Crystal & Space group & System & Theory & Result \\
\hline
KLiSe & P4/nmm & +0.75% biaxial strain in the (110) plane & PBEsol & strain normal to the (110) plane -0.367 % \\
hexagonal Li3P & P63/mmc & +1.5% biaxial strain in the (11-20) plane & GW (G0W0@PBE) & calculated band gap 1.44 eV \\